Calculated properties

compound & case & theory & remark & ⁴⁷Ti isotropic hyperfine coupling constant [MHz] & axial component of the ⁴⁷Ti hyperfine tensor, (A∥ − a$_{iso}$)/2 [MHz] \\
\hline
rutile (titanium dioxide) & Ti-site Zn ($\mathrm{Zn_{Ti}}$), charge -1, spin 1/2, about Cs symmetry, nucleus: Ti with 6 O at 1.85 to 2.09 Å, 2.09 Å from the atom with the most spin & r2SCAN on HSE06 geometries & this charge is never the stable one; in a test radical the isotropic part was over 25% off the all-electron value & 4.50 & -0.26 \\